{"compound": "Ir2TeI4", "space_group": "P-1", "method": "r²SCAN+D3", "formation enthalpy [eV atom⁻¹]": -0.20}
{"compound": "MgWO4", "space_group": "Imm2", "method": "DFT (PBE)", "formation enthalpy [eV atom⁻¹]": -2.40, "measured": "MgWO4 (P2/c): formation enthalpy = -345.2 kcal/mol (298 K)"}
{"compound": "Cs4S", "space_group": "P63/mmc", "method": "DFT (PBE)", "formation enthalpy [eV atom⁻¹]": -0.58}
{"compound": "BaCaSn", "space_group": "I4/mmm", "method": "DFT (r2SCAN)", "formation enthalpy [eV atom⁻¹]": -0.69}
{"compound": "Ce3Tl", "space_group": "Pm-3m", "method": "DFT (PBE)", "formation enthalpy [eV atom⁻¹]": -0.13}
{"compound": "Pr2PdTiO6", "space_group": "P21/c", "method": "DFT (r2SCAN)", "formation enthalpy [eV atom⁻¹]": -2.91}
{"compound": "NaFeF4", "space_group": "P-3", "method": "DFT (PBE)", "formation enthalpy [eV atom⁻¹]": -2.38}
{"compound": "Li2CrMn3As3", "space_group": "C2/m", "method": "DFT (r2SCAN)", "formation enthalpy [eV atom⁻¹]": -0.55}
{"compound": "Sr2CuRuO6", "space_group": "Cm", "method": "DFT (r2SCAN)", "formation enthalpy [eV atom⁻¹]": -1.90}
{"compound": "ZrNb5Sn2", "space_group": "P-4m2", "method": "DFT (PBE)", "formation enthalpy [eV atom⁻¹]": -0.17}
{"compound": "LiBaGaF6", "space_group": "F-43m", "method": "DFT (PBE)", "formation enthalpy [eV atom⁻¹]": -3.13}
{"compound": "Ba2AsO", "space_group": "I4/m", "method": "r²SCAN+rVV10", "formation enthalpy [eV atom⁻¹]": -2.08}
{"compound": "Cs2LiAlF6", "space_group": "P-3m1", "method": "hybrid DFT (HSE06)", "formation enthalpy [eV atom⁻¹]": -3.32}
{"compound": "Li2SrMgP2", "space_group": "P2/m", "method": "DFT (r2SCAN)", "formation enthalpy [eV atom⁻¹]": -1.02}
{"compound": "KSrRuO4", "space_group": "Cmcm", "method": "DFT (r2SCAN)", "formation enthalpy [eV atom⁻¹]": -1.91}
{"compound": "Cs3AgCl4", "space_group": "C2", "method": "r²SCAN+rVV10", "formation enthalpy [eV atom⁻¹]": -1.91}
{"compound": "LiIrH8", "space_group": "P42/n", "method": "DFT (r2SCAN)", "formation enthalpy [eV atom⁻¹]": -0.10}
{"compound": "RbTl4Cl5", "space_group": "P21", "system": "no spin", "method": "r²SCAN+rVV10", "formation enthalpy [eV atom⁻¹]": -1.39}
{"compound": "Ho4ScO5Br5", "space_group": "P4/ncc", "method": "r²SCAN+rVV10", "formation enthalpy [eV atom⁻¹]": -3.25}
{"compound": "Li4FeH6", "space_group": "Im-3m", "method": "DFT (r2SCAN)", "formation enthalpy [eV atom⁻¹]": -0.39}
{"compound": "N2S3O2", "space_group": "C2/c", "method": "r²SCAN+D4", "formation enthalpy [eV atom⁻¹]": -0.15}
{"compound": "K3FeO4", "space_group": "I-42m", "method": "DFT (PBE)", "formation enthalpy [eV atom⁻¹]": -1.42}
{"compound": "RbSb2O3I", "space_group": "R3m", "method": "r²SCAN+rVV10", "formation enthalpy [eV atom⁻¹]": -1.50}
{"compound": "Y4Th2HfO12", "space_group": "P-1", "method": "DFT (r2SCAN)", "formation enthalpy [eV atom⁻¹]": -3.95}